r2SCAN+U run on KV6O11 in P21 finished: 11 component of the elastic stiffness tensor in Voigt notation = 340 GPa, 12 component of the elastic stiffness tensor in Voigt notation = 109 GPa, 13 component of the elastic stiffness tensor in Voigt notation = 138 GPa, 22 component of the elastic stiffness tensor in Voigt notation = 268 GPa, 23 component of the elastic stiffness tensor in Voigt notation = 104 GPa, 33 component of the elastic stiffness tensor in Voigt notation = 311 GPa